First-principles data

ZrO2:Ba (Pca2₁, 3.12% cation-site substitution, 1.56% of O sites vacant for charge balance) ((111) film, +2% epitaxial strain, one Zr31BaO63 SQS supercell) was studied in r2SCAN+rVV10, where its mean Ba charge state from Bader partitioning, positive for electron loss equals 1.54 e, its mean Zr charge state from Bader partitioning, positive for electron loss equals 2.69 e and its mean O charge state from Bader partitioning, positive for electron loss equals -1.35 e. Ba-doped antipolar orthorhombic Pbca HfO2 with 3.12% Ba on the cation sites and 1.56% charge-compensating O vacancies on the O sites (film constrained in plane to the (001) net of the polar phase, biaxially strained by 0%, own lowest-energy orientation, alloy modeled by one Hf31BaO63 SQS) was studied in r2SCAN+rVV10, where its mean Ba charge state from Bader partitioning, positive for electron loss equals 1.54 e, its mean Hf charge state from Bader partitioning, positive for electron loss equals 2.73 e and its mean O charge state from Bader partitioning, positive for electron loss equals -1.37 e.